1. Al2IrO5 (C2/m): DFT-r2SCAN net magnetic moment 0.00 μB/atom